Calculated properties

SnTa₂O₆ (space group C2/c), biaxially strained by -4.5% in the (010) plane / DFT-r2SCAN / effective mass of electrons 1.64 mₑ
SrNiSO6 (space group P312), -0.5% biaxial strain in the (0001) plane / DFT-r2SCAN / effective mass of electrons 3.00 mₑ